A neutral Zn vacancy (site 5 of 5) in La2Zn7Ga (P-4m2) (30-atom cell, from the pure elements) was studied in DFT-LDA, where its formation energy equals 1.40 eV.
A neutral Pd-on-Ni antisite defect (PdNi) (site 2 of 7) in CoNi<sub>10</sub>Pd (Imm2) (36-atom cell, μ<sub>i</sub> = μ<sub>i</sub>(pure element)) was studied in DFT (PBEsol), where its formation energy equals 0.19 eV.
Within DFT (r2SCAN), a neutral Pd-on-Ti antisite (site 1 of 2) in Ti2Pt3Pd3 (P63/mmc) (48-atom cell, from the pure elements) is found to have a formation energy of 3.33 eV.
A neutral Ru vacancy in CaRu2Zn2B (P4/mmm) (24-atom cell, from the pure elements) was studied in DFT (PBEsol), where its formation energy equals 2.08 eV.
Within r2SCAN-L, a neutral Si-on-Zn antisite defect (SiZn) in AgCaSi<sub>2</sub>Zn (I-4m2) (25-atom cell, μ<sub>i</sub> = μ<sub>i</sub>(pure element)) (remark: doubtful: it includes the strain energy of another functional's geometry) is found to have a formation energy of 1.26 eV.
A neutral Pd-on-Pt antisite defect (PdPt) in Pd<sub>7</sub>Pt<sub>2</sub> (P-62m) (Pd-rich limit, 27-atom supercell) was studied in hybrid DFT (HSE06) (remark: doubtful: it includes the strain energy of another functional's geometry), where its formation energy equals 0.21 eV.
Within BEEF-vdW, a neutral Mn-on-Ge antisite defect (MnGe) (site 1 of 3) in Cu<sub>3</sub>Ge<sub>4</sub>La<sub>2</sub>Mn (P-4m2) (30-atom cell, μ<sub>i</sub> = μ<sub>i</sub>(pure element)) (remark: doubtful: it includes the strain energy of another functional's geometry) is found to have a formation energy of 0.98 eV.
A neutral Mg vacancy (VMg) (site 2 of 2) in Mg<sub>3</sub>N<sub>8</sub>Si<sub>3</sub>Y<sub>2</sub> (Pm) (32-atom cell, μ<sub>i</sub> = μ<sub>i</sub>(pure element)) was studied in hybrid DFT (HSE06) (remark: doubtful: it includes the strain energy of another functional's geometry), where its formation energy equals 4.98 eV.